First-principles data

crystal	case	method	remark	energy barrier for diffusion along the easiest path through the glass (highest point minus lowest-energy site, median of 3 supercells) [eV]
WO3 in non-crystalline form	one Ar atom	PBE0-D3(BJ) on r2SCAN+rVV10 geometries	not checked against measurements; a learned potential made the glass; its cells are open ones, with large voids; in some cells one of the path's saddles is unconfirmed, so the barrier may be too low, or counted from a lower form of the glass, or a lower path may be missing, or the top is approximate, as no saddle converged	0.17